Computed values

1. cementite (iron carbide), (100) slab, 7.5 Å thick: PBE mean NN distance 1.959 angstrom, film thickness (nucleus to nucleus) 6.730 angstrom, minimum atomic pair distance r_min 1.840 angstrom
2. IrNa₄O₄ in I4/m, (001) slab, 9.4 Å thick: PBEsol mean NN distance 2.078 angstrom, film thickness (nucleus to nucleus) 7.065 angstrom, minimum atomic pair distance r_min 1.911 angstrom
3. AuInSn2 in P4/mmm, (110) surface, 9.7 Å film: PBEsol mean NN distance 2.987 angstrom, film thickness (nucleus to nucleus) 7.392 angstrom, minimum atomic pair distance r_min 2.875 angstrom
4. C₂SiV in P3m1, (112̄0) slab, 7.8 Å thick: PBEsol mean NN distance 1.858 angstrom, film thickness (nucleus to nucleus) 6.441 angstrom, minimum atomic pair distance r_min 1.795 angstrom
5. MoNi in P4/mmm, (101) slab, 10.7 Å thick: PBEsol mean NN distance 2.560 angstrom, film thickness (nucleus to nucleus) 8.466 angstrom, minimum atomic pair distance r_min 2.546 angstrom
6. ScSi₄V, (110)-oriented film, thickness t ≈ 8 Å (ordered-cell indices), Mg substitution at the outermost Sc sites: PBEsol (remark: doubtful: the cells may differ in a second way, such as a distortion that only some of them made, so their differences needn't come from the stated change) mean NN distance 2.426 angstrom, geometric thickness (center to center of the outermost atoms) 7.467 angstrom, minimum distance d_min from a substitution site to any atom in the rest of the slab 2.584 angstrom
7. BrGeNSn, two-dimensional structure: PBE mean NN distance 2.229 angstrom, geometric thickness (center to center of the outermost atoms) 8.136 angstrom, unit cell dimension a 3.655 angstrom, unit-cell edge length b 4.646 angstrom, mean nearest-neighbour distance of Sn 2.259 angstrom
8. Ta2RuCo in P4/mmm, (110) surface, 4.3 Å film: PBEsol mean NN distance 2.466 angstrom, film thickness (nucleus to nucleus) 2.127 angstrom, minimum atomic pair distance r_min 2.426 angstrom
9. wurtzite ZnSe in P63mc, (10-10) surface, 7.0 Å film: PBE mean NN distance 2.403 angstrom, film thickness (nucleus to nucleus) 5.109 angstrom, minimum atomic pair distance r_min 2.359 angstrom
10. cupric oxide (CuO) in P4₂/mmc, (101) slab, 10.3 Å thick: PBE mean NN distance 1.899 angstrom, film thickness (nucleus to nucleus) 8.765 angstrom, minimum atomic pair distance r_min 1.846 angstrom
11. cubic silver(I) oxide, (111) slab, 8.1 Å thick: r2SCAN mean NN distance 2.063 angstrom, film thickness (nucleus to nucleus) 6.762 angstrom, minimum atomic pair distance r_min 2.032 angstrom
12. Al₂InN₃ in P3̄m1, (101̄0) slab, 13.1 Å thick: PBE mean NN distance 1.989 angstrom, film thickness (nucleus to nucleus) 12.24 angstrom, minimum atomic pair distance r_min 1.832 angstrom
13. AuPd₂ in Cmcm, (001) slab, 4.0 Å thick: PBEsol mean NN distance 2.717 angstrom, film thickness (nucleus to nucleus) 2.087 angstrom, minimum atomic pair distance r_min 2.694 angstrom
14. tetragonal iron(II) telluride in P4/nmm, two-dimensional structure, 2-layer stack: PBE+D3(BJ) mean NN distance 2.553 angstrom, geometric thickness (center to center of the outermost atoms) 10.09 angstrom, average interlayer distance d 6.377 angstrom
15. CoPdSi2 in P21, (001) surface, 14.0 Å film: PBE mean NN distance 2.349 angstrom, film thickness (nucleus to nucleus) 12.97 angstrom, minimum atomic pair distance r_min 2.255 angstrom
16. CuAl2-type AgIn₂, (101) slab, 6.5 Å thick: PBEsol mean NN distance 2.823 angstrom, film thickness (nucleus to nucleus) 5.035 angstrom, minimum atomic pair distance r_min 2.775 angstrom
17. Cu3Au-type Au₃Pd, (111) slab, 9.3 Å thick: PBEsol mean NN distance 2.821 angstrom, film thickness (nucleus to nucleus) 6.987 angstrom, minimum atomic pair distance r_min 2.807 angstrom
18. CdCo₂Si in P4/mmm, (110) slab, 3.9 Å thick: PBE mean NN distance 2.461 angstrom, film thickness (nucleus to nucleus) 2.273 angstrom, minimum atomic pair distance r_min 2.332 angstrom
19. C₂SiTa in R3m, (112̄0) slab, 9.6 Å thick: PBE mean NN distance 1.916 angstrom, film thickness (nucleus to nucleus) 8.212 angstrom, minimum atomic pair distance r_min 1.810 angstrom
20. TiCoNiSi6 in I4mm, (100) surface, 3.6 Å film: LDA mean NN distance 2.313 angstrom, film thickness (nucleus to nucleus) 2.362 angstrom, minimum atomic pair distance r_min 2.216 angstrom
21. ordered AlSe₀.₅S₀.₅ in P3̄m1, two-dimensional structure, number of layers: 1: PBE+D3(BJ) mean NN distance 2.385 angstrom, geometric thickness (center to center of the outermost atoms) 4.819 angstrom, unit cell dimension a 3.640 angstrom
22. MoNbSe₄ in Cm, two-dimensional structure, 3-layer stack: PBE+D3(BJ) mean NN distance 2.546 angstrom, geometric thickness (center to center of the outermost atoms) 15.86 angstrom, average interlayer distance d 6.210 angstrom
23. manganese arsenide (MnAs) in Pnma, (100) slab, 8.1 Å thick: PBEsol mean NN distance 2.406 angstrom, film thickness (nucleus to nucleus) 8.030 angstrom, minimum atomic pair distance r_min 2.367 angstrom
24. CdFSbSr in P4/nmm, (100) slab, 8.9 Å thick: PBEsol mean NN distance 2.593 angstrom, film thickness (nucleus to nucleus) 6.985 angstrom, minimum atomic pair distance r_min 2.332 angstrom